First-principles data

LDA run on CuAu-ordered Ga₂AsSb (space group P4̄m2, no. 115) finished: volume = 24.9 Å³/atom
PET-OMat-S (machine-learned potential) run on CdZnTe2 (space group R3m), +2% biaxial strain in the (0001) plane finished: lowest optical phonon at the zone centre (negative if imaginary) = 32.82 cm⁻¹